Computed values

* Al1 La3 O1 (No. 221), +3.38% shear strain between [110] and [001]: r2SCAN meta-GGA DOS near E_F (about ±0.2 eV) 0.595 states/eV per atom, strain energy 3.023 meV per atom, tangential stress 1.182 GPa
* Hf1 In1 S1 Se1 (No. 160): GGA-PBEsol DOS near E_F (about ±0.2 eV) 0.421 states/eV per atom, ⟨v_F⟩ 5.051 10⁵ m/s
* Al1 Ga1 P1 Sb1 (No. 115): r2SCAN meta-GGA bulk modulus B_0 69 GPa
* Bi2 Cr3 (No. 166): GGA-PBEsol volume 18 Å^3/atom
* Co4 Sc1 Zr1 (No. 216): r2SCAN meta-GGA electrical resistivity at 300 K 38 μΩ-cm
* monoclinic V6C5 (C2/m): PET-OMAD-S (machine-learned potential) E_form -0.7 eV per atom
* C2 In2 Mn3 V1 (No. 156): r2SCAN meta-GGA E_form -0.2 eV per atom
* Ca1 Li1 Sn1 (No. 139), on the lattice of CaLiBi: r2SCAN meta-GGA wavenumber of the lowest-lying optical phonon at the Brillouin zone centre (negative if imaginary) 58.81 cm⁻¹